Simulation summary

[r2SCAN] ilmenite-type magnesium metastannate, at 5 GPa: enthalpy relative to the R32 structure = -11.81 meV/atom